Hf2Te3 (space group No. 148) / r²SCAN+rVV10 (remark: with most of the surface rearranged) / elongation of the equilibrium shape: 1.05 / flatness of the equilibrium shape: 1 / share of the equilibrium shape on its main form of face: 34 % / mean surface energy of the equilibrium shape: 0.741 J/m² / formation energy of a 5 nm particle: -0.744 eV per atom / sphericity of the equilibrium shape: 0.93
BiGa2S4 (space group P4/nnc), (100) surface / DFT-r2SCAN / surface energy: 0.27 J/m²
CaB2O4-I / DFT-HSE06 / calculated band gap: 7.02 eV
Ag8Ga(BC4N4)7(CN)4 (space group No. 146), treated as non-magnetic / DFT-r2SCAN / calculated least direct gap: 4.51 eV
Y2MnCo2 (space group No. 64) / DFT-r2SCAN / volume: 19.0 Å³ per atom
defect chalcopyrite ZnGa2Se4 (space group I-4) / the study of doping limits (r²SCAN+rVV10, against HSE06's band edges) / n-type doping limit below the conduction-band bottom: 0.52 eV / p-type doping limit above the valence-band top: 0.64 eV
ordered Hg0.125Zn1.875SiO5 (space group No. 1) / DFT-r2SCAN / bulk modulus: 96 GPa
MgSiO3 orthopyroxene / r²SCAN+U, scaled to measurement / energy of Mn²⁺'s emission from r2SCAN+U: 1.85 eV
Ni7RhSi8 (space group No. 2) / DFT-r2SCAN / bulk modulus: 185 GPa
Tm3Au3Sb4 (space group No. 220) / DFT-HSE06 (remark: 4f levels left out) / calculated band gap: 0.97 eV
Y3NiRh (space group P21/m), (100) surface, slab: large / DFT-r2SCAN / adsorption energy of H by r2SCAN: -0.86 eV
Sc3GeN2(10-10) slab (space group No. 194) / r²SCAN+rVV10 / work function: 3.01 eV